DFT results

1. AgCuHgGeSe₄ in I-4, no. 82, +0.5% (100) biaxial strain: GGA-PBEsol lowest optical phonon at the zone centre (negative if imaginary) 25.64 cm⁻¹
2. Bi₄P₂S₃ in P-3m1, no. 164: PET-MAD-S 1.6+D3(BJ) (machine-learned potential) lowest optical phonon at the zone centre (negative if imaginary) 19.48 cm⁻¹